DFT results

## gas-phase reaction RhI3 → RhI2 + I
PBE0-D3(BJ) results
initial-state Rh-I bond length for the ligand that is lost: 2.460 Å
total Wiberg-Mayer bond order to the leaving ligand: 0.93
relaxed force constant (1/compliance constant) of the scissile bond: 204 N/m
Bader charge of the leaving ligand in the reactant: -0.08 e
ΔE$_{elec}$ for dissociation into unrelaxed fragments: 237 kJ/mol